* F on O's site in amorphous InGaZnO4, at an O site originally bonded to In at 2.05 Å, In at 2.06 Å, In at 2.12 Å: r2SCAN meta-GGA (remark: a learned potential made the glass; not checked against measurements; one site in one model) incorporation energy of ½F₂ into the O vacancy (initial charge 0, final charge +1, Fermi energy at the CBM, negative if exothermic) -4.44 eV, incorporation energy of ½F₂ into the O vacancy (initial charge +2, final charge +1, Fermi energy at the CBM, negative if exothermic) -4.00 eV
* N_O in amorphous In-Ga-Zn-O (In:Ga:Zn = 5:1:3), on O site, pre-defect bond distances 2.10 Å to Zn and 2.10/2.12/2.33 Å to In: r2SCAN meta-GGA (remark: a learned potential made the glass; not checked against measurements, and a related check on crystals missed; one site in one model) incorporation energy of ½N₂ into the O vacancy (initial charge 0, final charge -1, Fermi energy at the CBM, negative if exothermic) 0.81 eV, incorporation energy of ½N₂ into the O vacancy (initial charge +2, final charge -1, Fermi energy at the CBM, negative if exothermic) 1.82 eV
* N_O in amorphous In-Ga-Zn-O (In:Ga:Zn = 2:3:1), first shell of the O site before the defect is introduced: Ga at 1.83 Å, In at 2.01 and 2.33 Å: HSE06 hybrid DFT (remark: a learned potential made the glass; not checked against measurements, and a related check on crystals missed; one site in one model) incorporation energy of ½N₂ into the O vacancy (initial charge 0, final charge -1, Fermi energy at the CBM, negative if exothermic) 0.86 eV, incorporation energy of ½N₂ into the O vacancy (initial charge +2, final charge -1, Fermi energy at the CBM, negative if exothermic) -1.05 eV
* F on O's site in amorphous Ga-Zn oxide (Ga:Zn = 1:1), at an O site originally bonded to Ga at 1.83 Å, Ga at 1.88 Å, Zn at 1.99 Å: HSE06 (relaxed in HSE06) (remark: a learned potential made the glass; not checked against measurements; one site in one model) incorporation energy of ½F₂ into the O vacancy (initial charge 0, final charge +1, Fermi energy at the CBM, negative if exothermic) -3.87 eV, incorporation energy of ½F₂ into the O vacancy (initial charge +2, final charge +1, Fermi energy at the CBM, negative if exothermic) -5.30 eV
* F_O in amorphous In-Ga-Zn-O (In:Ga:Zn = 1:3:2), first shell of the O site before the defect is introduced: Ga at 1.85 Å, In at 2.09 and 2.09 Å: HSE06 hybrid DFT (remark: a learned potential made the glass; not checked against measurements; one site in one model) incorporation energy of ½F₂ into the O vacancy (initial charge 0, final charge +1, Fermi energy at the CBM, negative if exothermic) -3.87 eV, incorporation energy of ½F₂ into the O vacancy (initial charge +2, final charge +1, Fermi energy at the CBM, negative if exothermic) -4.08 eV
* N_O in amorphous Ga-Zn oxide (Ga:Zn = 5:1), 3-fold O site, pre-defect bonds to Ga of 1.85/1.85/1.89 Å: HSE06 hybrid DFT (remark: a learned potential made the glass; not checked against measurements, and a related check on crystals missed; one site in one model) incorporation energy of ½N₂ into the O vacancy (initial charge 0, final charge -1, Fermi energy at the CBM, negative if exothermic) -0.85 eV, incorporation energy of ½N₂ into the O vacancy (initial charge +2, final charge -1, Fermi energy at the CBM, negative if exothermic) -1.19 eV
* N_O in amorphous In-Ga-Zn-O (In:Ga:Zn = 2:1:3), on a host O site, original nearest neighbours Zn (1.98 Å), Zn (2.08 Å), In (2.17 Å) and In (2.22 Å): HISS (remark: a learned potential made the glass; not checked against measurements, and a related check on crystals missed; one site in one model) incorporation energy of ½N₂ into the O vacancy (initial charge 0, final charge -1, Fermi energy at the CBM, negative if exothermic) -0.30 eV, incorporation energy of ½N₂ into the O vacancy (initial charge +2, final charge -1, Fermi energy at the CBM, negative if exothermic) -0.63 eV
* F_O in amorphous In-Ga oxide (In:Ga = 1:2), O site, first coordination shell in the undefected structure: 2 Ga (1.81, 1.86 Å) + 1 In (2.06 Å): HSE06 (relaxed in HSE06) (remark: a learned potential made the glass; not checked against measurements; one site in one model) incorporation energy of ½F₂ into the O vacancy (initial charge 0, final charge +1, Fermi energy at the CBM, negative if exothermic) -3.63 eV, incorporation energy of ½F₂ into the O vacancy (initial charge +2, final charge +1, Fermi energy at the CBM, negative if exothermic) -4.74 eV
* F_O in amorphous In-Zn oxide (In:Zn = 2:1), avg. of 3 sites, 3 In + 1 Zn around the substituted O position: HSE06 hybrid DFT (remark: a learned potential made the glass; not checked against measurements; the sites that gave a value needn't be typical) incorporation energy of ½F₂ into the O vacancy (initial charge 0, final charge +1, Fermi energy at the CBM, negative if exothermic) -5.26 eV
* N_O in amorphous In-Ga-Zn-O (In:Ga:Zn = 1:4:1), site: O, original first shell: 3 Ga at 1.82/2.03/2.18 Å + 1 In at 2.34 Å: HSE06 (relaxed in HSE06) (remark: a learned potential made the glass; not checked against measurements, and a related check on crystals missed; one site in one model) incorporation energy of ½N₂ into the O vacancy (initial charge 0, final charge -1, Fermi energy at the CBM, negative if exothermic) -0.70 eV, incorporation energy of ½N₂ into the O vacancy (initial charge +2, final charge -1, Fermi energy at the CBM, negative if exothermic) -1.37 eV
* N_O in amorphous In-Ga-Zn-O (In:Ga:Zn = 3:2:1), O site, first coordination shell in the undefected structure: 2 Ga (1.85, 1.88 Å) + 1 In (2.20 Å): DD-PBE0 (remark: a learned potential made the glass; not checked against measurements, and a related check on crystals missed; one site in one model) incorporation energy of ½N₂ into the O vacancy (initial charge 0, final charge -1, Fermi energy at the CBM, negative if exothermic) -0.24 eV, incorporation energy of ½N₂ into the O vacancy (initial charge +2, final charge -1, Fermi energy at the CBM, negative if exothermic) -0.23 eV
* F on O's site in amorphous In-Ga oxide (In:Ga = 1:5), at an O site originally bonded to Ga at 1.87 Å, Ga at 1.89 Å, In at 2.13 Å: HSE06 (relaxed in HSE06) (remark: a learned potential made the glass; not checked against measurements; one site in one model) incorporation energy of ½F₂ into the O vacancy (initial charge 0, final charge +1, Fermi energy at the CBM, negative if exothermic) -4.31 eV